{"compound": "CaAu2", "space_group": "P6/mmm", "method": "DFT (r2SCAN)", "Drude plasma frequency [eV]": 5.90, "Fermi velocity vF (rms) [×10⁵ m/s]": 9.94, "figure of merit ρ0λ [×10⁻¹⁶ Ω m²]": 14.4, "lowest plasma frequency ωp [eV]": 4.74, "ωp,max [eV]": 6.40, "best-axis ρλ [×10⁻¹⁶ Ω m²]": 12.3}